Computed values

Q: What does GGA-PBEsol give for CaLuAgS₃ (space group C2/m) (gap: HSE06, wavelength: 589, thickness: 500)?
A: The theoretical Kane energy of the transition across the least direct gap is 0.01 eV.

Task: estimate the HSE result for Na₂CdGeO₄ (space group Pc).
Answer: theoretical least direct gap 3.98 eV

Q: What does HSE give for SrHfN₂ (space group P4/nmm)?
A: The theoretical least direct gap is 2.60 eV.

Q: What does PBEsol with the coupling to phonons give for Ir₂BeSi (space group Fm3̄m)?
A: The Sommerfeld coefficient γ is 3.11 mJ/(mol K²).